Simulation summary

crystal  symmetry  case  functional  result
Rb2SrSnTe4  I-42m, no. 121  -  DD-RSH-CAM with spin-orbit coupling  calculated electronic band gap 2.1 eV
ordered CsIn0.5Al0.5H3  C2/m, no. 12  -  DFT (r2SCAN)  formation energy from the elements -0.3 eV per atom
ZnPdF6  R-3, no. 148  compare: mixture  LDA against the same mixture  LDA energy relative to the mixture of competing phases -79 meV atom⁻¹
Ti2Nb3Ge3  Cmcm, no. 63  -  DFT (r2SCAN)  atomic volume 16 A^3/atom